Computed values

Cd2PdK2Cl8 in C2/m; LDA (remark: doubtful: it includes the strain energy of another functional's geometry); formation energy -1.5 eV atom⁻¹